hydroxylated (0001) slab of wurtzite ZnO (bridging OH: 5.6 nm⁻²), surface O atom (bonded to H and Zn, and to Si of the adsorbate; donating an H bond to O; 0.7 Å above the adsorbate-free surface's top heavy atom) beside intact adsorbed SiH2Cl2, coverage 0.92 per nm² | r²SCAN ΔSCF on r²SCAN+rVV10 geometries (remark: its lab check passed, but had no case like this; the slab has an unscreened polarization field; at best metastable, as a reacted form is lower; a bond of the surface opens) | screening component of the substrate-referenced oxygen 1s binding-energy shift: 1.19 eV